Si(001) surface covered with SiO2, Si dangling bond (backed by three Si, a model of the Pb1 centre) with As in place of the Si near the interface, d_int = 0.7 Å (in Si, from interface #2)
functional: r2SCAN
remark: one site in one model; shallow levels aren't counted
stable charge q for E_V ≤ E_F ≤ E_C of Si: 0.00 e